{"formula": "La2Cu3MnGe4", "sg": "P-4m2, tetragonal", "case": "neutral vacant lanthanum site (VLa), relative to the pure elements, supercell of 30 atoms", "xc": "WC", "remark": "doubtful: it includes the strain energy of another functional's geometry", "formation energy E_f [eV]": 5.0}
{"formula": "CaNbIr2Zn", "sg": "F222, orthorhombic", "xc": "DFT (LDA)", "DOS within ~0.4 eV of EF [states/eV per atom]": 0.543}
{"formula": "Mg3Y3Ir2Au", "sg": "P-62m, hexagonal", "xc": "MACE-MPA-0 (machine-learned potential)", "formation energy [eV atom⁻¹]": -0.7}
{"formula": "YPdZnGe2", "sg": "I-4m2, tetragonal", "case": "aluminum-for-germanium substitution (AlGe), 1/10 substitution", "xc": "DFT-PBEsol", "ΔE_sub [eV]": -0.1}
{"formula": "PtPdTe3Se", "sg": "P3m1, trigonal", "case": "2D sheet, 1L nanosheet", "xc": "HSE06+D3(BJ)", "remark": "doubtful", "work function [eV]": 5.2}
{"formula": "Sr3ZnIn (001) surface", "sg": "Cmcm, orthorhombic", "case": "8.5-Å-thick slab", "xc": "DFT-PBEsol", "surface energy γ [J/m²]": 0.6}
{"formula": "Ag2HgGeSe2Te2", "sg": "Fmm2", "case": "(110) surface, 15.3 Å film", "xc": "PET-OMAD-S (machine-learned potential)", "surface energy γ [J/m²]": 0.2}
{"formula": "orthorhombic lanthanum orthotantalate", "case": "palladium-for-tantalum substitution (PdTa), with 25% palladium", "xc": "WC", "net spin magnetic moment per cell [μB]": 1}